Formula	Symmetry	Case	Functional	Remark	Result	lab value
cubic MgCdIn₄O₈	F4̄3m	-	MACE-MPA-0+D3(BJ) (machine-learned potential)	-	bulk modulus B0 132 GPa	-
monoclinic MgCd₃S₂Se₂(010) surface	Cm	10.5 Å film	PBEsol+D3	-	IP 6.01 eV	-
monoclinic Sc₃In₂GaN₆	C2/m	-	PBE	-	V/N 11.8 Å³ per atom	-
cubic ordered Sr₀.₂₅Ca₀.₇₅Se	Pm3̄m	-	LDA	doubtful: it includes the strain energy of another functional's geometry	SrSe–CaSe mixing energy (Fm3̄m endmembers as reference) 24.07 meV per atom	-
Pt2Bi3P	P21	-	PET-OMat-S (machine-learned potential)	-	polycrystalline transverse sound velocity 1.444 km/s; elastic Debye temperature θD 168.5 K	-
orthorhombic ZrVZn	Imma	-	r2SCAN	-	density of states N(E) averaged over approximately EF ± 0.4 eV 1.037 states/eV per atom	-
In2Ga2S3Te	Cm	sheet, 2 layers	PBE+D3(BJ)	-	average nearest-neighbour interatomic distance 2.460 Å; vertical distance between the top and bottom atoms 14.10 Å; avg. interlayer spacing 8.332 Å	-
rhombohedral Ti₂CO	R3̄m	-	PBEsol	-	bulk modulus B0 244 GPa	-
SrPtAs	P63/mmc	(11-20) surface, 6.4 Å film	LDA	doubtful: it includes the strain energy of another functional's geometry	specific surface energy 1.16 J m⁻²	-
monoclinic HfPt₃S₃Se₅	Pm	-	r2SCAN+D3(BJ)	-	avg. interlayer spacing 5.706 Å	-
trigonal Ge₃N₄ (germanium nitride)	P31c	Oᵢ[0] center, 28-atom cell, N-rich	PBE	-	formation energy 1.08 eV	-
Ga2SeS	P-3m1	sheet, 1 layer	PBE+D3(BJ)	-	E_f -0.57 eV/atom	-
orthorhombic TiTaNbC₃	Imm2	-	MACE-MPA-0 (machine-learned potential)	without LO-TO splitting	maximum zone-center phonon frequency (no LO-TO splitting) 660 cm-1	-
monoclinic Al₅GaNP₂As₃	Cm	V_As[0] center (site 1 of 3), 36-atom cell	PBE+D3(BJ)	-	calculated maximum gap around the Fermi energy 0.481 eV; calculated energy of the lowest unoccupied state relative to the highest occupied state 0.000 eV	-
trigonal ordered SnSe₀.₅S₁.₅	P3̄m1	two-dimensional (2D) nanosheet, 2 layers	PBE+D3(BJ)	-	average nearest-neighbour interatomic distance 2.612 Å; vertical distance between the top and bottom atoms 9.166 Å; avg. interlayer spacing 5.891 Å	-
wurtzite mercury telluride	P6₃mc	-	PBEsol	-	a-axis lattice constant 4.597 Å; lattice parameter c 7.543 Å; crystal density 7.897 g cm⁻³; average nearest-neighbour interatomic distance 2.818 Å; minimum distance between any two atoms 2.818 Å	HgTe (F-43m): density 8.17 g/cm³
RuCoZnGe	F-43m	-	PBEsol	-	V/N 12.3 Å³ per atom	-
rhombohedral ordered AlP₀.₅Sb₀.₅	R3m	-	HSE06	-	calculated VBM–CBM gap 1.06 eV	-
tetragonal ordered SnAs₀.₅P₀.₅	P4/mmm	-	PBE	-	density of states N(E) averaged over approximately EF ± 0.4 eV 0.363 states/eV per atom; G_Hill 35.75 GPa; isotropic Young's modulus in the Voigt–Reuss–Hill (VRH) scheme 91.27 GPa; SnP–SnAs mixing energy (Fm3̄m endmembers as reference) 14.04 meV per atom; Poisson's ratio (Hill) 0.277; polycrystalline longitudinal sound velocity 4.343 km/s	-
wurtzite MgTe	P63mc	neutral Mg vacancy, under -0.75% of biaxial strain in the (0001) plane, 36-atom cell	B3LYP	doubtful	net spin magnetic moment per cell 2 Bohr magnetons	-
orthorhombic Sb₂Se₃ (antimony selenide)	Pnma	two-dimensional (2D) nanosheet, 1 layer	HSE06@PBE	-	calculated VBM–CBM gap 1.34 eV	bulk Sb2Se3 (orthorhombic, Pnma): band gap 1.2 eV (0 K, approximate)
orthorhombic MoSi₂C₃(010) surface	Imm2	19.2 Å film	r2SCAN	-	work function Φ 5.23 eV	-
monoclinic Hf₂Zr₄CN₅	C2/m	-	r2SCAN	-	density of states N(E) averaged over approximately EF ± 0.4 eV 0.286 states/eV per atom; Hf₆CN₅–Zr₆CN₅ mixing energy (C2/m endmembers as reference) -5.967 meV per atom	-
Na2Li2TeSe	R3m	-	r2SCANh	-	calculated maximum gap around the Fermi energy 3.279 eV; calculated energy of the lowest unoccupied state relative to the highest occupied state 3.279 eV	-